First-principles data

We ran MACE-MPA-0 (machine-learned potential) on Sc2AlN3 (P-3m1, trigonal) (17% unlike-species pairs, P3m1 ordering) and found that its total energy with respect to the P-3m1 configuration with 33% unlike-atom pairs is 15.43 meV per atom.